Formula & Space group & Case & Theory & Strain energy (at 21% compressive strain) [meV/atom] & Strain energy (at 22% compressive strain) [meV/atom] \\
\hline
elemental silicon & Fd$\bar{3}$m & in compression along [111], other stresses relaxed & r²SCAN & 528.6 & 570.3 \\